[PET-OMAD-S (machine-learned potential)] Ti3WRu2 [P4/mmm], (110) surface, 8.7 Å film: γ_surf = 2.60 J m-2
[SevenNet-l3i5 (machine-learned potential)] ordered Hf0.5Zr0.375Ti0.125(010) surface [Pmn21], t_film = 12.6 Å: γ_surf = 1.25 J m-2
[HSE12s] YAgAl [P-6m2], (11-20) surface, 11.4 Å film (remark: doubtful: it includes the strain energy of another functional's geometry): γ_surf = 1.28 J m-2
[PET-OMat-S (machine-learned potential)] Pd1 V1(001) surface [P4/nmm], t_film = 17.8 Å: γ_surf = 1.39 J m-2
[LDA] HfMoN [P4/nmm], (100) surface, 9.5 Å film (remark: doubtful: it includes the strain energy of another functional's geometry): γ_surf = 3.42 J m-2
[HSEsol] Ga1 Ge2 Hf3 Ir3(10-10) surface [P-62m], t_film = 22.5 Å (remark: doubtful: it includes the strain energy of another functional's geometry): γ_surf = 2.96 J m-2
[HSE] Ba2 Br1 In1 O3(100) surface [P4/nmm], t_film = 6.4 Å: γ_surf = 0.71 J m-2
[r²SCAN] Be1 P2 Sr2(100) surface [Cmc21], t_film = 7.9 Å: γ_surf = 0.96 J m-2
[HSE] Au2 Cu1 Ga1 Sc4(11-20) surface [R-3m], t_film = 4.7 Å (remark: doubtful: it includes the strain energy of another functional's geometry): γ_surf = 1.26 J m-2
[LDA] MnPt7Si2 [I4/mmm], (100) surface, 5.9 Å film (remark: not the ground state; doubtful: it includes the strain energy of another functional's geometry): γ_surf = 2.38 J m-2
[r²SCAN] Po1 Ti1(10-10) surface [P63/mmc], t_film = 12.9 Å: γ_surf = -0.06 J m-2
[GGA-PBEsol] YbNi2Ge2 [I4/mmm], (100) surface, 8.0 Å film: γ_surf = 1.51 J m-2
[HSE12s+SOC] O2 Rb1 Sb1(001) surface [C2/c], t_film = 9.3 Å (remark: doubtful: it includes the strain energy of another functional's geometry): γ_surf = 0.28 J m-2
[r²SCAN] Ta6Nb5 [C2/m], (001) surface, 6.2 Å film: γ_surf = 2.80 J m-2
[r2SCAN+rVV10] Ge3 Ni1 Pt5(010) surface [Amm2], t_film = 11.5 Å: γ_surf = 1.65 J m-2
[r²SCAN] Bi1 Pd2(010) surface [Cmc21], t_film = 18.2 Å: γ_surf = 0.88 J m-2
[HISS] Ca3Cu4Ga4 [I-43m], (100) surface, 11.2 Å film (remark: doubtful: it includes the strain energy of another functional's geometry): γ_surf = 1.26 J m-2
[r²SCAN] Ge2 Sc1 Y2(100) surface [P4/mbm], t_film = 14.5 Å: γ_surf = 1.55 J m-2
[r²SCAN] Ag2HgGeSSe3 [Cm], (010) surface, 16.6 Å film: γ_surf = 0.31 J m-2
[AM05] Ti2TaZn [P4/mmm], (110) surface, 6.8 Å film (remark: doubtful: it includes the strain energy of another functional's geometry): γ_surf = 2.31 J m-2
[optB88-vdW] Cu2 Ni3(10-11) surface [R-3m], t_film = 6.4 Å (remark: doubtful: it includes the strain energy of another functional's geometry): γ_surf = 2.41 J m-2
[optB86b-vdW] Ni1 P1 Ta4(101) surface [P4/mcc], t_film = 7.6 Å (remark: doubtful: it includes the strain energy of another functional's geometry): γ_surf = 2.78 J m-2
[HSE] BaZnO2 (barium zincate) [Pna21], (010) face, t_film = 11.0 Å: γ_surf = 0.48 J m-2
[r2SCAN+D3(BJ)-ATM] Mg4 Zn3(0001) surface [P63/m], t_film = 4.6 Å: γ_surf = 0.86 J m-2